Compound; Space group; Case; Functional; Remark; Result
orthorhombic zirconium disilicide (ZrSi₂); Cmcm; vacancy-mediated copper diffusion, on Si's site, paired with a vacancy of Si, axes c < a < b; PBEsol on r²SCAN geometries; "not checked against measurements; activation energies built on it missed their lab check"; "migration energy along [001] 1.20 eV; upper limit of the migration energy within the (010) plane 1.26 eV; Em (3D), upper bound 1.92 eV; highest saddle-point energy for solute jumps, relative to the most stable solute–vacancy pair 1.20 eV"
diffusion of the Al self-interstitial along the coincidence interface of RuAl(110) with N-terminated TiN(111); -; matched at 13:21 surface cells, rotated by 11.3°, TiN strained by 1.7% and -1.2%; DFT (PBEsol); "the same calculation in r2SCAN missed its lab check; an idealized interface"; "migration energy along [001] 1.77 eV; migration energy along [11̄0] 1.77 eV"
single Mo adatom on the Si-terminated C11b MoSi₂(101) surface; -; ideal cut, lowest-energy termination; DFT (PBEsol); "the same calculation in r2SCAN missed its lab check on pure metals' adatoms; this ideal face wouldn't be stable in equilibrium"; migration energy along [010] 0.95 eV
diffusion of the pair of substitutional Cu and a vacancy on Al sites along the Σ3 (112)[1-10] symmetric tilt grain boundary in CsCl-type IrAl; -; -; RPBE; not checked against measurements; "migration energy along [11̄0] 2.31 eV; migration energy along [111̄] 2.98 eV; minimum migration barrier over directions, relative to the bulk value 0.01 eV; migration barrier in the easiest direction minus the bulk's, plus the segregation energy 0.50 eV"
hexagonal dipalladium silicide (Pd₂Si); P6̄2m; vacancy-mediated rhenium diffusion, on Pd's site, paired with a vacancy of Pd; PBEsol on r²SCAN geometries; "not checked against measurements; activation energies built on it missed their lab check"; "migration energy along [001] 1.67 eV; Em (3D), upper bound 2.01 eV; highest saddle-point energy for solute jumps, relative to the most stable solute–vacancy pair 1.67 eV"
TaN; P-62m; Hf migration by the vacancy mechanism, on Ta's site, paired with a vacancy of Ta; DFT (r2SCAN); "not checked against measurements; activation energies built on it missed their lab check"; "Em in the (001) plane 3.59 eV; Em (3D), upper bound 4.17 eV; highest saddle-point energy for solute jumps, relative to the most stable solute–vacancy pair 3.01 eV"
TiSi2; Cmcm; Sb migration by the vacancy mechanism, on Si's site, paired with a vacancy of Si, axes a < c < b; RPBE on r²SCAN geometries; "not checked against measurements; activation energies built on it missed their lab check"; "Em in the (010) plane 1.10 eV; Em (3D), upper bound 2.45 eV; highest saddle-point energy for solute jumps, relative to the most stable solute–vacancy pair 0.70 eV"
cubic zirconium mononitride (ZrN); Fm3̄m; vacancy-mediated cadmium diffusion, on Zr's site, paired with a vacancy of Zr; optB86b-vdW on r²SCAN geometries; "not checked against measurements; activation energies built on it missed their lab check"; "migration energy for three-dimensional diffusion 4.03 eV; highest saddle-point energy for solute jumps, relative to the most stable solute–vacancy pair 1.14 eV"
ZrC; Fm-3m; Zr migration by the vacancy mechanism, self-diffusion; RPBE on r²SCAN geometries; "not checked against measurements; a lower resting form isn't counted; activation energies built on it missed their lab check"; migration energy for three-dimensional diffusion 4.43 eV
diffusion of the pair of substitutional Cl and a vacancy on Al sites in bulk CsCl-type NiAl; -; -; DFT (PBEsol); not checked against measurements; diffusion barrier 1.92 eV
Ta2C; P-3m1; Fe migration by the vacancy mechanism, on Ta's site, paired with a vacancy of Ta; optB86b-vdW on r²SCAN geometries; "not checked against measurements; activation energies built on it missed their lab check"; "Em in the (001) plane 2.77 eV; Em (3D), upper bound 4.27 eV; highest saddle-point energy for solute jumps, relative to the most stable solute–vacancy pair 2.60 eV"
tetragonal Nb₄N₃; I4/mmm; magnesium hopping between interstitial positions; DFT (r2SCAN); not checked against measurements; "Em in the (001) plane 2.31 eV; migration energy for three-dimensional diffusion 2.96 eV; transition-state solution energy of Mg, highest saddle, vs. elemental bulk Mg 9.12 eV"
diffusion of the pair of substitutional P and a vacancy on Ni sites along the (011) twin boundary in MnP-type NiSi; -; -; DFT (PBEsol); "not checked against measurements; a path might leave an antisite behind"; "migration energy along [100] 2.36 eV; migration energy along [011̄] 1.96 eV"
orthorhombic rhodium monosilicide (RhSi); Pnma; vacancy-mediated zirconium diffusion, on Rh's site, paired with a vacancy of Rh, axes b < a < c; optB86b-vdW on r²SCAN geometries; "not checked against measurements; an upper bound; activation energies built on it missed their lab check"; "migration energy along [010] 2.58 eV; upper limit of the migration energy within the (001) plane 2.76 eV; Em (3D), upper bound 3.47 eV; highest saddle-point energy for solute jumps, relative to the most stable solute–vacancy pair 1.06 eV"
diffusion of the pair of substitutional Cu and a vacancy on Ni sites along the coincidence interface of NiAl(110) with Si-terminated 3C-SiC(111); -; matched at 10:14 surface cells, rotated by 10.9°, SiC strained by 1.4% and -0.6%; RPBE; "the same calculation in r2SCAN missed its lab check; an idealized interface"; migration energy along [001] 2.85 eV
TiB2; P6/mmm; Cd migration by the interstitial mechanism; PBEsol on r²SCAN geometries; not checked against measurements; "Em in the (001) plane 2.71 eV; migration energy for three-dimensional diffusion 3.06 eV; relative energy of the true interstitial configuration, referenced to the most stable configuration with the atom on a host site 2.40 eV; Em for the direct interstitial mechanism, solute never residing on a host site 0.31 eV"
diffusion of the pair of substitutional S and a vacancy on Al sites in bulk θ-CuAl2; -; -; DFT (r2SCAN); this method missed its lab check; diffusion barrier 0.90 eV
diffusion of the pair of substitutional Cl and a vacancy on Sc sites along the Σ5 (210)[001] symmetric tilt grain boundary in L12 Al3Sc; -; -; DFT (PBEsol); "not checked against measurements; a path might leave an antisite behind; a lower path may exist"; migration energy along [001] 1.97 eV
cubic trimolybdenum silicide (Mo₃Si); Pm3̄n; vacancy-mediated copper diffusion, on Mo's site, paired with a vacancy of Mo; RPBE on r²SCAN geometries; "not checked against measurements; an upper bound; activation energies built on it missed their lab check"; "migration energy for three-dimensional diffusion 2.17 eV; highest saddle-point energy for solute jumps, relative to the most stable solute–vacancy pair 0.91 eV"
hexagonal vanadium mononitride (VN); P6̄m2; vacancy-mediated yttrium diffusion, on V's site, paired with a vacancy of V; optB86b-vdW on r²SCAN geometries; "not checked against measurements; a structure wasn't relaxed in its final electronic state; activation energies built on it missed their lab check"; "Em in the (001) plane 2.95 eV; Em (3D), upper bound 3.30 eV; highest saddle-point energy for solute jumps, relative to the most stable solute–vacancy pair 1.19 eV"
diffusion of the Mo self-interstitial along the coincidence interface of tetragonal MoSi2(110) with Ti-terminated TiN(111); -; matched at 4:9 surface cells, rotated by 0.1°, TiN strained by 0.9% and 0.6%; DFT (PBEsol); "the same calculation in r2SCAN missed its lab check; an idealized interface; may depend on the cell's width; the defect's lowest form includes an antisite, and might come apart; a path might leave an antisite behind"; "migration energy along [1̄11] 2.02 eV; in-plane diffusion barrier normal to [1̄11] 2.02 eV; minimum migration barrier over directions, relative to the bulk value 0.79 eV; migration barrier in the easiest direction minus the bulk's, plus the segregation energy -2.10 eV"
diffusion of the Ni vacancy along the coincidence interface of Si-terminated NiSi2(111) with N-terminated TiN(111); -; matched at 7:12 surface cells, rotated by 10.9°, TiN strained by -2.8% and -2.8%; DFT (PBEsol); "the same calculation in r2SCAN missed its lab check; an idealized interface"; "migration energy along [1̄01] 2.31 eV; migration energy along [12̄1] 2.31 eV; minimum migration barrier over directions, relative to the bulk value 0.17 eV; migration barrier in the easiest direction minus the bulk's, plus the segregation energy -1.51 eV"
hexagonal zirconium boride (ZrB₂); P6/mmm; vacancy-mediated lanthanum diffusion, on Zr's site, paired with a vacancy of Zr; RPBE on r²SCAN geometries; "not checked against measurements; activation energies built on it missed their lab check"; "Em in the (001) plane 5.65 eV; Em (3D), upper bound 8.69 eV; highest saddle-point energy for solute jumps, relative to the most stable solute–vacancy pair 3.19 eV"
hexagonal titanium silicocarbide (Ti₃SiC₂); P6₃/mmc; chromium hopping between interstitial positions; DFT (r2SCAN); not checked against measurements; "Em in the (001) plane 0.64 eV; Em (3D), upper bound 6.16 eV; transition-state solution energy of Cr, highest saddle, vs. elemental bulk Cr 2.66 eV"
Re; P63/mmc; Ir migration by the vacancy mechanism, on Re's site, paired with a vacancy of Re; optB86b-vdW on r²SCAN geometries; not checked against measurements; "migration energy for three-dimensional diffusion 2.35 eV; highest saddle-point energy for solute jumps, relative to the most stable solute–vacancy pair 2.35 eV; solute–vacancy binding energy (positive = attractive) 0.05 eV"
diffusion of the interstitial N along the Σ11 (113)[1-10] symmetric tilt grain boundary in fluorite NiSi2; -; -; RPBE; "not checked against measurements; some host atoms leave their sites in the lowest form"; "migration energy along [11̄0] 1.43 eV; migration energy along [332̄] 1.43 eV; minimum migration barrier over directions, relative to the bulk value 1.10 eV; migration barrier in the easiest direction minus the bulk's, plus the segregation energy -0.55 eV"